[LAK] tetragonal HfCr2N3 (space group I4/mmm, #139): average DOS within approximately ±0.2 eV of the Fermi level = 0.242 states/eV per atom, spin polarization near the Fermi level = 22.17 %, max. atomic spin moment m_s = 2.923 Bohr magnetons
[PBEsol] tetragonal NbWO5 (space group I4mm, #107): average DOS within approximately ±0.2 eV of the Fermi level = 0.272 states/eV per atom
[PBEsol] cubic Sr2FeCuO6 (space group Fm-3m, #225), -1.2% uniaxial strain along [111]: average DOS within approximately ±0.2 eV of the Fermi level = 0.423 states/eV per atom, spin polarization near the Fermi level = -36.12 %, max. atomic spin moment m_s = 2.302 Bohr magnetons, energy relative to the unstrained structure = 1.172 meV per atom
[RPBE] tetragonal WReO6 (space group P4/mmm, #123), at 10 GPa: average DOS within approximately ±0.2 eV of the Fermi level = 0.160 states/eV per atom
[PBE] monoclinic BiFe2SbO6 (space group Cm, #8) (remark: doubtful): average DOS within approximately ±0.2 eV of the Fermi level = 0.118 states/eV per atom, spin polarization near the Fermi level = -12.63 %
[PBEsol] cubic InC (space group Fm-3m, #225): average DOS within approximately ±0.2 eV of the Fermi level = 0.507 states/eV per atom, ⟨v_F⟩ = 7.950 10⁵ m/s
[PBE] Fe2Pt3PdNi2 (space group Pmm2): average DOS within approximately ±0.2 eV of the Fermi level = 0.848 states/eV per atom, spin polarization near the Fermi level = -51.28 %, max. atomic spin moment m_s = 3.157 Bohr magnetons
[LDA] hexagonal MoPtS4 (space group P-6m2, #187), on the lattice of MoPtSe4: average DOS within approximately ±0.2 eV of the Fermi level = 0.444 states/eV per atom
[revPBE] CuSe (space group P42/mmc): average DOS within approximately ±0.2 eV of the Fermi level = 0.344 states/eV per atom, ⟨v_F⟩ = 7.491 10⁵ m/s
[PBE] trigonal MoRhIr2 (space group P3m1, #156), on the lattice of MoRhCo2: average DOS within approximately ±0.2 eV of the Fermi level = 0.737 states/eV per atom, ⟨v_F⟩ = 5.314 10⁵ m/s
[MS2] monoclinic HfTiC2 (space group C2/m, #12): average DOS within approximately ±0.2 eV of the Fermi level = 0.133 states/eV per atom
[PBEsol] tetragonal SnCdSeTe (space group P4/mmm, #123): average DOS within approximately ±0.2 eV of the Fermi level = 0.189 states/eV per atom, ⟨v_F⟩ = 7.289 10⁵ m/s
[PBE] Sb2CoNiO6 (space group P4mm): average DOS within approximately ±0.2 eV of the Fermi level = 0.463 states/eV per atom, spin polarization near the Fermi level = -13.47 %, max. atomic spin moment m_s = 0.837 Bohr magnetons
[PBEsol] monoclinic FeMoSi2 (space group P2_1, #4), +1% biaxial strain in the (001) plane: average DOS within approximately ±0.2 eV of the Fermi level = 0.784 states/eV per atom, spin polarization near the Fermi level = 4.95 %, max. atomic spin moment m_s = 0.361 Bohr magnetons, energy relative to the unstrained structure = 2.430 meV per atom, average in-plane normal stress (+ tensile, − compressive) = 3.212 GPa
[rVV10] NbMoSe4 (space group P-6m2): average DOS within approximately ±0.2 eV of the Fermi level = 0.491 states/eV per atom
[r²SCAN] WHfSTe3, sheet, on the lattice of WMoSTe3: average DOS within approximately ±0.2 eV of the Fermi level = 0.445 states/eV per atom
[LDA] orthorhombic AuSn4 (space group Ccce, #68): average DOS within approximately ±0.2 eV of the Fermi level = 0.414 states/eV per atom
[LDA] trigonal SnSi2CGe2 (space group P3m1, #156): average DOS within approximately ±0.2 eV of the Fermi level = 0.287 states/eV per atom
[PBEsol] tetragonal RhNiAs (space group P4/nmm, #129): average DOS within approximately ±0.2 eV of the Fermi level = 0.162 states/eV per atom
[r²SCAN] monoclinic LaVMo2 (space group P2/m, #10), on the lattice of HfVMo2: average DOS within approximately ±0.2 eV of the Fermi level = 1.000 states/eV per atom, ⟨v_F⟩ = 3.267 10⁵ m/s
[PBEsol] AgZn5AlSn (space group R3m): average DOS within approximately ±0.2 eV of the Fermi level = 0.311 states/eV per atom
[LDA] TiS2 (space group P-3m1), -1.5% biaxial strain in the (0001) plane: average DOS within approximately ±0.2 eV of the Fermi level = 0.235 states/eV per atom, ⟨v_F⟩ = 4.343 10⁵ m/s, energy relative to the unstrained structure = 4.771 meV per atom, average in-plane normal stress (+ tensile, − compressive) = -2.934 GPa
[SCAN] tetragonal K2TiMoO6 (space group P4/mmm, #123), at 20 GPa: average DOS within approximately ±0.2 eV of the Fermi level = 0.087 states/eV per atom
[revPBE] rhombohedral Li4AuInGe2 (space group R-3m, #166), on the lattice of Li4AuInSn2: average DOS within approximately ±0.2 eV of the Fermi level = 0.354 states/eV per atom